Compound & Case & Functional & Remark & Result \\
\hline
InGaZnO4 (amorphous) & O atom (bonded to 3 In and 1 Ga; 2.71 Å from the defect) at an O vacancy with one H 3.5 Å away (charge -1; as H on metal; the missing O was bonded to 3 In and 1 Ga; the metals nearest to the vacant site are In at 1.6 Å, In at 1.8 Å, In at 2.2 Å, Zn at 3.5 Å and Ga at 3.6 Å) & r²SCAN & such values missed their lab check; a learned potential made the glass; metals trap two of the electrons, and in HSE06 such forms are almost never as stable as charge +1 & quadrupole coupling C_Q of ¹⁷O 4.97 MHz; field-gradient asymmetry η 0.81 \\
In2O3 (amorphous) & O atom (bonded to 4 In; 3.61 Å from the defect) at interstitial H (charge -1; as a hydroxyl; nearest metals In at 2.6 Å, In at 2.7 Å, In at 2.8 Å, In at 3.5 Å and In at 3.6 Å) & HSE06 on r²SCAN geometries & such values missed their lab check; a learned potential made the glass; the structure isn't a minimum in HSE06; it may ionize in a larger cell; metals trap two of the electrons, and in HSE06 such forms are almost never as stable as charge +1; includes a lasting rearrangement of the glass; the sign means little, as η is near 1 & quadrupole coupling C_Q of ¹⁷O -2.61 MHz \\
a-In-Ga-O (cation ratio In:Ga = 1:5) & O atom (bonded to 2 In and 2 Ga; 3.28 Å from the defect) at interstitial H (charge +1; as a hydroxyl; nearest metals Ga at 2.2 Å, Ga at 2.5 Å, In at 2.6 Å, Ga at 2.8 Å and Ga at 3.0 Å) & r²SCAN & such values missed their lab check; a learned potential made the glass & quadrupole coupling C_Q of ¹⁷O -2.49 MHz; field-gradient asymmetry η 0.23 \\
a-InGaZnO (In:Ga:Zn = 5:1:3) & O atom (bonded to 3 In and 1 Ga; to 2 In and 1 Ga without the defect; 3.03 Å from the defect) at interstitial H (charge -1; as H on metal; nearest metals Zn at 1.7 Å, In at 1.9 Å, Zn at 2.5 Å, Ga at 2.9 Å and In at 3.2 Å) & LAK on r²SCAN geometries & such values missed their lab check; a learned potential made the glass; usually not the lowest form at this charge & quadrupole coupling C_Q of ¹⁷O 3.67 MHz \\